Q: What does DFT-PBEsol give for a Bi atom occupying an Ag lattice site (Bi_Ag) in chalcopyrite silver aluminium sulfide (1/8 substitution)?
A: The ΔE_sub is 2.1 eV.

Q: What does MACE-MPA-0 (machine-learned potential) give for a Ta atom occupying a Cr lattice site (Ta_Cr) in A15 trichromium silicide (1/24 substitution)?
A: The ΔE_sub is 0.5 eV.

Q: What does DFT-PBEsol give for K substituting for Ba in BaSi2 (P6/mmm) (1 in 12)?
A: The ΔE_sub is 1.6 eV.

Q: What does DFT-r2SCAN give for Bi substituting for Hg in MgHg2SSe2 (Cmc21) (1 in 12) (remark: doubtful)?
A: The ΔE_sub is 1.0 eV.

Q: What does DFT-PBEsol give for a Li atom occupying a Si lattice site (Li_Si) (next to 8 Mo and 2 Si) in pentamolybdenum trisilicide (C2/c, monoclinic) (1/12 substitution)?
A: The ΔE_sub is 1.8 eV.

Task: estimate the DFT-PBEsol result for N substituting for O (site 8 of 8) in HfTiSi2O8 (Pm) (1 in 32).
Answer: ΔE_sub 4.6 eV

Q: What does PET-OMat-S (machine-learned potential) give for a vanadium atom occupying a Ti lattice site in Al2Ti6N (Fm-3m, cubic) (1/24 substitution)?
A: The ΔE_sub is 0.4 eV.

Q: What does DFT-r2SCAN give for a Sr atom occupying a K lattice site (Sr_K) in Cd2NaKSb2 (P-3m1, trigonal) (1/4 substitution)?
A: The ΔE_sub is -0.5 eV.

Q: What does rVV10 give for a Mn atom occupying a Ta lattice site (Mn_Ta) (site 2 of 2) in 6R-tantalum diselenide (1/8 substitution)?
A: The ΔE_sub is 1.2 eV.

Q: What does SevenNet-0 (machine-learned potential) give for a Cd atom occupying a Ru lattice site (Cd_Ru) in L12 Ru3Nb (1/24 substitution)?
A: The ΔE_sub is 1.3 eV.

Q: What does MS0 give for Cd substituting for Ga (site 3 of 3) in InGa5Sb6 (P-4m2) (1 in 10) (remark: doubtful: it includes the strain energy of another functional's geometry)?
A: The ΔE_sub is 0.6 eV.

Task: estimate the DFT-PBEsol result for a Sc atom occupying an Y lattice site (Sc_Y) in InYGeS4 (P21, monoclinic) (1/4 substitution).
Answer: ΔE_sub 0.8 eV

Q: What does DFT-HSE06 give for a Bi atom occupying an As lattice site (Bi_As) (4-fold site) in Rh4MgCa2As3 (P-4m2, tetragonal) (1/12 substitution)?
A: The ΔE_sub is -0.1 eV.

Task: estimate the r2SCAN+rVV10+SOC result for a Si atom occupying a Ga lattice site (Si_Ga) in Ga2Co2Ge (P-3m1, trigonal) (1/12 substitution) (remark: doubtful: it includes the strain energy of another functional's geometry).
Answer: ΔE_sub -0.2 eV

Q: What does PET-OMat-S+D3(BJ) (machine-learned potential) give for an Y atom occupying a La lattice site (Y_La) in HfLa2O5 (Cmcm, orthorhombic) (1/8 substitution)?
A: The ΔE_sub is -0.3 eV.

Task: estimate the DFT (LDA) result for a Rh atom occupying a Hg lattice site (Rh_Hg) in zincblende mercury sulfide (1/16 substitution) (remark: doubtful: it includes the strain energy of another functional's geometry).
Answer: ΔE_sub 1.4 eV

Task: estimate the DFT-PBEsol result for a Sb atom occupying a Cd lattice site (Sb_Cd) in Zn3CdO4 (I-42m, tetragonal) (1/4 substitution).
Answer: ΔE_sub 1.2 eV

Task: estimate the DFT-HSE06 result for Sb substituting for V (12-fold site) in V3B2 (P4/mbm) (1 in 18).
Answer: ΔE_sub 3.0 eV

Task: estimate the LAK result for Ta substituting for Ti in half-Heusler TiPtGe (F-43m) (1 in 8) (remark: doubtful: it includes the strain energy of another functional's geometry).
Answer: ΔE_sub 1.8 eV

Q: What does DFT-r2SCAN give for an In atom occupying a Ge lattice site (In_Ge) in Al2Cu9Ge (P4/mmm, tetragonal) (1/4 substitution)?
A: The ΔE_sub is 0.1 eV.

Q: What does DFT-r2SCAN give for a Mn atom occupying a Ti lattice site (Mn_Ti) in SnRh2Ti (I4/mmm, tetragonal) (1/8 substitution)?
A: The ΔE_sub is 0.8 eV.

Q: What does OFR2 give for a Sb atom occupying a Hg lattice site (Sb_Hg) in AlHg2AgS4 (I-42m, tetragonal) (1/8 substitution) (remark: doubtful: it includes the strain energy of another functional's geometry)?
A: The ΔE_sub is 1.7 eV.

Task: estimate the MACE-MPA-0 (machine-learned potential) result for a Ga atom occupying an Al lattice site (Ga_Al) in AlPd6Ba2As (R-3m, rhombohedral) (1/4 substitution).
Answer: ΔE_sub 0.2 eV

Task: estimate the LAK result for a Mn atom occupying a Si lattice site (Mn_Si) (site 2 of 2) in 4H-silicon carbide (P63mc, hexagonal) (1/16 substitution) (remark: doubtful: it includes the strain energy of another functional's geometry).
Answer: ΔE_sub 2.9 eV